First-principles data

[PBEsol] PtTe(10-10) slab in P6_3/mmc, 18.3 Å film: average nearest-neighbor distance = 2.770 Å, vertical distance between the film's topmost and bottommost nuclei = 16.80 Å, smallest interatomic separation = 2.753 Å
[HSE06@PBE] zinc-blende AlAs in F-43m, (110) surface, 10.1 Å film: electron affinity (EA) = 4.29 eV; vs experiment: AlAs (F-43m): electron affinity = 3.5 eV (approximate value)
[PET-OMAD-S (machine-learned potential)] PdBi in P6_3/mmc, Cd atom occupying a Bi lattice site (Cd_{Bi}), 1 in 16: substitutional energy = 0.34 eV
[RPBE] eta-AuSn4 in Ccce: density of states within about 0.2 eV of the Fermi energy = 0.439 states/eV per atom